the reaction Rh(CH2CHCHCH2)(Cp)* → Rh(CH2CHCHCH2)* + (Cp)* on Rh(111) precovered with 7.6 CO per nm², 1.57 nm² cell by rev-vdW-DF2 → breaking Rh-C bond distance at the TS 2.55 angstrom, magnitude of the imaginary vibrational wavenumber at the saddle point, slab kept rigid 28 cm-1, net Bader charge on the adsorbate in the activated complex 0.49 e, ZPVE correction to the forward barrier height -0.04 eV